ωB97X run on Mg₂Zn₃Se₃TeS in Cm finished: calculated smallest direct gap = 6.823 eV
rVV10 run on TaMoSe₃Te in P3m1 finished: volume = 23.4 Å³/atom
PBEsol run on NaN₃ in I4/mcm finished: static permittivity = 7.8; vs experimental value: NaN3 (R-3m): static permittivity = 6.4
MACE-MPA-0 (machine-learned potential) run on Cu₄Ag₄Ge in I4/mmm finished: energy of formation = 0.12 eV/atom